DFT results

MoRu4Al3 [Cmmm] was studied in PET-MAD-S 1.6 (machine-learned potential), where its ΔEf equals -0.6 eV/atom.

Within HISS, Au7AgCoSn3 [Imm2] is found to have a maximum local spin moment of 1.972 μ_B.